Simulation summary

Compound & System & Method & Remark & Result \\
\hline
amorphous Si3N4 with 4.3 NH2 and 4.3 NH per nm² & reaction N-[C4H8O]* + RuCp2 → N-Ru(C5H5)* + [C4H8O]C5H5* (RuCp2 = bis(cyclopentadienyl)ruthenium) at a full inhibitor layer of butanal (bound by butanal → C4H8O*; 0.9 per nm²), 1.16 nm² cell, gas at 10 Pa & transition-state theory on rev-vdW-DF2//r²SCAN+rVV10 & not checked against measurements; a higher saddle may lie on the way; from a constrained structure, not a true saddle; its edge-sharing tetrahedra may be unusually reactive; one patch of a glass that a learned potential made; the slab has a lower form; with estimated vibrations & log10 of the rate constant of the reaction from the adsorbed state in s⁻¹ (250 °C) -23.5 \\
amorphous Al2O3 with 7.2 OH per 100 Å² of surface & reaction O-H* + MoCp2H2 → O-MoH(C5H5)2* + H2 (MoCp2H2 = bis(cyclopentadienyl)dihydridomolybdenum), 1.11 nm² cell, gas at 10 Pa & transition-state theory on HSE06-D3(BJ)//r²SCAN+rVV10 & r2SCAN+rVV10 missed its lab check on sticking probabilities; one patch of a glass that a learned potential made; the slab has a lower form; with estimated vibrations & log10 of the rate constant of the reaction from the adsorbed state in s⁻¹ (250 °C) -12.7 \\
amorphous SiO2 with 4.1 OH per nm² & reaction [C11H19O2]* + Hf(NMe2)4 → NMe2* + [C11H19O2]Hf(NMe2)3* (Hf(NMe2)4 = tetrakis(dimethylamido)hafnium) at a full inhibitor layer of 2,2,6,6-tetramethyl-3,5-heptanedione (enol) (bound by Hthd + OH* → C11H19O2* + H2O; 1.4 per nm²), less one molecule per cell,, 1.45 nm² cell, gas at 10 Pa & transition-state theory on optB88-vdW//r²SCAN+rVV10 & not checked against measurements; from a constrained structure, not a true saddle; one patch of a glass that a learned potential made; the slab has a lower form; with estimated vibrations & log10 of the rate constant of the reaction from the adsorbed state in s⁻¹ (250 °C) -7.9 \\
amorphous HfO2 with 6.7 OH per 100 Å² of surface & reaction Hf(NEtMe)4 → HfC12H32N4(H)* (in which the surface's O-H bond parts, with what it took from the surface in brackets; Hf(NEtMe)4 = tetrakis(ethylmethylamido)hafnium) at a full inhibitor layer of butylphosphonic acid (bound by BuPO3H2 + OH* → PC4H10O3* + H2O; 3.3 per nm²), 1.19 nm² cell, gas at 10 Pa & transition-state theory on rev-vdW-DF2//r²SCAN+rVV10 & not checked against measurements; an unconfirmed saddle; one patch of a glass that a learned potential made; with estimated vibrations & log10 of the rate constant of the reaction from the adsorbed state in s⁻¹ (250 °C) -6.8 \\
clean (0001) facet of Ru & reaction [C2H3O2]* + Ru(EtCp)(dmpd) → dmpd* + [C2H3O2]Ru(EtCp)* (Ru(EtCp)(dmpd) = (2,4-dimethylpentadienyl)(ethylcyclopentadienyl)ruthenium) at a full inhibitor layer of acetic acid (bound by AcOH → C2H3O2* + ½ H2; 7.6 per nm²), less one molecule per cell,, 1.57 nm² cell, gas at 10 Pa & transition-state theory on optB88-vdW//r²SCAN+rVV10 & not checked against measurements; from a constrained structure, not a true saddle; with estimated vibrations & log10 of the rate constant of the reaction from the adsorbed state in s⁻¹ (250 °C) -30.7 \\
AlN(0001) with 0.75 ML NH2 + 0.25 ML NH3 on the surface Al atoms & reaction N-H* + Mo(MeCp)(CO)2(NO) → N-Mo(CO)2(NO)* + MeCpH (Mo(MeCp)(CO)2(NO) = dicarbonyl(methylcyclopentadienyl)(nitrosyl)molybdenum), 1.00 nm² cell, gas at 10 Pa & transition-state theory on HSE06-D3(BJ)//r²SCAN+rVV10 & r2SCAN+rVV10 missed its lab check on sticking probabilities; a higher saddle may lie on the way; the polar slab has an unscreened field; with estimated vibrations & log10 of the rate constant of the reaction from the adsorbed state in s⁻¹ (250 °C) -15.1 \\
clean (110) facet of Mo & reaction Mo(NMe2)4 → C8H23MoN4* + H* (by C-H scission; Mo(NMe2)4 = tetrakis(dimethylamido)molybdenum) at a full inhibitor layer of aniline (bound by aniline → C6H6N* + ½ H2; 2.6 per nm²), less one molecule per cell,, 1.54 nm² cell, gas at 10 Pa & transition-state theory on optB88-vdW//r²SCAN+rVV10 & not checked against measurements; its electronic state is in doubt; with estimated vibrations & log10 of the rate constant of the reaction from the adsorbed state in s⁻¹ (250 °C) 4.1 \\
bare Cu(111) & reaction [CH3O3S]* + HfCp(NMe2)3 → NMe2* + [CH3O3S]Hf(C5H5)(NMe2)2* (HfCp(NMe2)3 = (cyclopentadienyl)tris(dimethylamido)hafnium) at a full inhibitor layer of methanesulfonic acid (bound by MeSO3H → CH3SO3* + ½ H2; 5.4 per nm²), less one molecule per cell,, 1.48 nm² cell, gas at 10 Pa & transition-state theory on rev-vdW-DF2//r²SCAN+rVV10 & not checked against measurements; an unconfirmed saddle; the reference layer relaxed to a lower form; with estimated vibrations & log10 of the rate constant of the reaction from the adsorbed state in s⁻¹ (250 °C) -3.2 \\
clean TiN (100) facet & reaction [C4H7O]* + Hf(NMe2)4 → NMe2* + [C4H7O]Hf(NMe2)3* (Hf(NMe2)4 = tetrakis(dimethylamido)hafnium) at a full inhibitor layer of butanal (bound by butanal → C4H7O* + ½ H2; 5.6 per nm²), less one molecule per cell,, 1.78 nm² cell, gas at 10 Pa & transition-state theory on rev-vdW-DF2//r²SCAN+rVV10 & not checked against measurements; an unconfirmed saddle; with estimated vibrations & log10 of the rate constant of the reaction from the adsorbed state in s⁻¹ (250 °C) -10.3 \\
Si0.5Ge0.5(100)-(2×1):H (1 H per dimer atom) & reaction Si-H* + BCl3 → Si-Cl* + BHCl2, 1.22 nm² cell, gas at 10 Pa & transition-state theory on optB88-vdW//r²SCAN+rVV10 & r2SCAN+rVV10 missed its lab check on sticking probabilities; one random arrangement of the alloy; with estimated vibrations & log10 of the rate constant of the reaction from the adsorbed state in s⁻¹ (250 °C) 6.2 \\
clean (110) facet of W & reaction Zr(NMe2)4 → Zr(NMe2)3* + NMe2* (Zr(NMe2)4 = tetrakis(dimethylamido)zirconium), 1.13 nm² cell, gas at 10 Pa & transition-state theory on rev-vdW-DF2//r²SCAN+rVV10 & this method missed its lab check on sticking probabilities; a higher saddle may lie on the way; crowded by its periodic images; with estimated vibrations & log10 of the rate constant of the reaction from the adsorbed state in s⁻¹ (250 °C) 9.6 \\
amorphous Ta2O5 with 4.7 OH per nm² & reaction O-H* + MoO2Cl2 → O-MoO2Cl* + HCl at a full inhibitor layer of butanethiol (bound by BuSH + OH* → C4H9S* + H2O; 3.1 per nm²), 1.27 nm² cell, gas at 10 Pa & transition-state theory on ωB97M-V//r²SCAN+rVV10 & not checked against measurements; one patch of a glass that a learned potential made; the slab has a lower form; with estimated vibrations & log10 of the rate constant of the reaction from the adsorbed state in s⁻¹ (400 °C) 4.6 \\